crystal	symmetry	method	G [GPa]	Young modulus [GPa]
PdLuP	Pnma	r²SCAN+rVV10	74	188
MnFeCo2	P4/mmm	r2SCAN	124	310
Hf3LaN4	P63/mmc	r2SCAN	145.9	357
InHgCuTe3	Cm	r2SCAN	18	49
FeSi-type SnRh	-	r2SCAN	63	166
Sc2Se3	Fddd	r2SCAN	35	87
CdCa2N2	I4/mmm	r2SCAN	47	119
NbYCa2O6	P21/c	r2SCAN	81	206
NiFe2B	Pnma	r2SCAN	89	233
Pd7Mn3	C2/m	r2SCAN	58	156
HfSb	P213	r2SCAN	59.5	153
Sc5SbSe4	Immm	r²SCAN+rVV10	46	117